First-principles data

According to SevenNet-l3i5 (machine-learned potential), Ge3 Mn4 Si1 Sr2 in Amm2, No. 38 (remark: doubtful: it relaxed to a cell whose proportions differ from the given one's by over 8%) has an energy of formation of -0.34 eV per atom.